First-principles data

With r²SCAN+D3(BJ), we obtain for neutral interstitial Te in Mo2Se3Te (P3m1) (24-atom cell, from the pure elements) (remark: doubtful: the cells may differ in a second way, such as a distortion that only some of them made, so their differences needn't come from the stated change) a ΔEf of 4.03 eV. Calculations on a neutral C vacancy (next to 5 Al) in Al4Zr2C5 (R-3m) (33-atom cell) with PBEsol yield a mean outward NN displacement Δr around the defect of 0.095 Å and a maximum host-atom displacement of 0.483 Å. Calculations on a neutral Se monovacancy (6-fold site) in a sheet of Y2Se3 (35-atom cell) with PBE yield a computed largest spacing between adjacent energy levels near the Fermi level of 1.254 eV and a computed energy gap between occupied and unoccupied states of 0.803 eV. Calculations on SnGeS4 (I41/a) with rev-vdW-DF2 yield a CBM effective mass of 0.18 m_e. Calculations on Pd4Se (P-421c) with PET-OMat-S (machine-learned potential) yield a volume of 16.2 Å3/atom. Calculations on a (010)-oriented surface of Ba2LaNbO6 (C2/m) (9.2 Å film) with PBEsol yield a computed minimum vertical band gap of 2.285 eV. With HSEsol, we obtain for a 2D form of CrOCl (Pmmn) (2 layers) a magnetic moment per atom of 1.00 μ_B/atom. With PBE, we obtain for a neutral Mg vacancy in MgSnP2 (I-42d) (32-atom cell) (remark: doubtful: the moment doesn't fit the electron count, so bands are partly filled on this k-mesh) a cell spin magnetic moment of 1.184 μB and a max. atomic spin moment ms of 0.118 μB.